| compound | space group | system | functional | isotropic ¹³C hyperfine coupling constant [MHz] | dipolar ¹³C hyperfine coupling constant T (A∥ = a_iso + 2T) [MHz] | ∫(ρ↑ − ρ↓) dV over the atom's Voronoi cell [electrons] | integrated s spin density inside the atomic PAW sphere [electrons] | local p-channel spin population (PAW-sphere projection) [electrons] |
|---|---|---|---|---|---|---|---|---|
| cubic diamond (C) | - | substitutional Sc dopant, charge 0, spin 1/2, about Cs symmetry, nucleus: C with 4 C at 1.52 to 1.54 Å, 3.63 Å from the atom with the most spin, mean of 2 alike | HSE06 | 7.15 | 1.19 | 0.008 | 0.001 | 0.005 |
| 4H-SiC | P63mc | Mg on Si's site next to N on C's site, 4H polytype, charge +1, spin 1, on the hexagonal site of C and the quasi-cubic site of Si, about Cs symmetry, nucleus: C with 3 Si at 1.85 to 1.86 Å and 1 Mg at 2.14 Å, 3.4 Å from the atom with the most spin | HSE06 | 19.4 | 16.6 | 0.352 | 0.012 | 0.192 |